When electron transport in SrSb2O4 (C2/m) is calculated with r²SCAN with spin–orbit coupling, the Seebeck coefficient at 600 K (doping 1e+18 per cm³) is -741 μV/K, the Seebeck coefficient at 600 K (doping 1e+19 per cm³) is -544 μV/K, the Seebeck coefficient at 600 K (doping 1e+20 per cm³) is -349 μV/K and the Seebeck coefficient at 600 K (doping 1e+21 per cm³) is -172 μV/K.
We ran r²SCAN with spin–orbit coupling on positive charge carriers (holes) in Cu2SrSiSe4 (I222) (remark: The undoped crystal's own electrons and holes change the coefficient by 10 μV/K or more up to 10¹⁸ per cm³ at 900 K, and the second set's often at heavier doping and lower temperature too. Those values hang on the gap, and on giving electrons and holes the same relaxation time. r2SCAN usually makes a gap too narrow. HSE06 gives these bands a gap of 1.31 eV) and found that its Seebeck coefficient at 600 K (doping 1e+18 per cm³) is 480 μV/K, its Seebeck coefficient at 600 K (doping 1e+19 per cm³) is 288 μV/K and its Seebeck coefficient at 600 K (doping 1e+20 per cm³) is 119 μV/K.
We ran HSE06 with spin–orbit coupling on electrons in Cu2AlBS4 (I-4) and found that its Seebeck coefficient at 600 K (doping 1e+18 per cm³) is -492 μV/K, its Seebeck coefficient at 600 K (doping 1e+19 per cm³) is -297 μV/K, its Seebeck coefficient at 600 K (doping 1e+20 per cm³) is -138 μV/K and its Seebeck coefficient at 600 K (doping 1e+21 per cm³) is -79 μV/K.
We ran HSE06 with spin–orbit coupling on electron transport in Sn3Bi2Se6 (R-3m) and found that its Seebeck coefficient at 600 K (doping 1e+18 per cm³) is 115 μV/K, its Seebeck coefficient at 600 K (doping 1e+19 per cm³) is 66 μV/K and its Seebeck coefficient at 600 K (doping 1e+20 per cm³) is -103 μV/K.
We ran HSE06 with spin–orbit coupling on electrons in Ba(IO3)2 (C2/c) and found that its Seebeck coefficient at 600 K (doping 1e+18 per cm³) is -684 μV/K, its Seebeck coefficient at 600 K (doping 1e+19 per cm³) is -485 μV/K, its Seebeck coefficient at 600 K (doping 1e+20 per cm³) is -289 μV/K and its Seebeck coefficient at 600 K (doping 1e+21 per cm³) is -103 μV/K.
When holes in Zn4SeS3 (P-43m) is calculated with HSE06 with spin–orbit coupling, the Seebeck coefficient at 600 K (doping 1e+18 per cm³) is 645 μV/K, the Seebeck coefficient at 600 K (doping 1e+19 per cm³) is 448 μV/K, the Seebeck coefficient at 600 K (doping 1e+20 per cm³) is 260 μV/K and the Seebeck coefficient at 600 K (doping 1e+21 per cm³) is 114 μV/K.
We ran r²SCAN with spin–orbit coupling on electron transport in Pt2CsSe3 (R-3m) (remark: The undoped crystal's own electrons and holes change the coefficient by 10 μV/K or more up to 10¹⁸ per cm³ at 900 K, and the second set's often at heavier doping and lower temperature too. Those values hang on the gap, and on giving electrons and holes the same relaxation time. r2SCAN usually makes a gap too narrow. HSE06 gives these bands a gap of 1.59 eV) and found that its Seebeck coefficient at 600 K (doping 1e+18 per cm³) is -592 μV/K, its Seebeck coefficient at 600 K (doping 1e+19 per cm³) is -395 μV/K, its Seebeck coefficient at 600 K (doping 1e+20 per cm³) is -206 μV/K and its Seebeck coefficient at 600 K (doping 1e+21 per cm³) is -61 μV/K.
When positive charge carriers (holes) in Sn4CaSe5 (Immm) is calculated with HSE06 with spin–orbit coupling, the Seebeck coefficient at 600 K (doping 1e+18 per cm³) is 158 μV/K, the Seebeck coefficient at 600 K (doping 1e+19 per cm³) is 206 μV/K and the Seebeck coefficient at 600 K (doping 1e+20 per cm³) is 109 μV/K.